DFT results

Calculations on Nb3CrAl2C2 [P3m1] with PET-OMat-S (machine-learned potential) yield a shear modulus (VRH average) of 104.3 GPa, a Young's modulus (Voigt–Reuss–Hill average) of 257.0 GPa, a second-order elastic constant C11 of 289.1 GPa, a second-order elastic constant C12 of 82.53 GPa, a second-order elastic constant C13 of 109.7 GPa and a second-order elastic constant C33 of 254.7 GPa. Calculations on Al6Si5 [#167] (20 GPa) with vdW-DF3-opt2 (remark: doubtful: the gap is so narrow that the bands may be inverted) yield a reciprocal of the direction-averaged inverse hole effective mass of 0.350 m_e. With r2SCAN, we obtain for U2Pd2Sn [#127] (remark: doubtful: the cell isn't fully relaxed) a ΔHf of -0.50 eV per atom. With r2SCAN, we obtain for SbNO [#24] a cell volume per atom of 20.0 Å3/atom.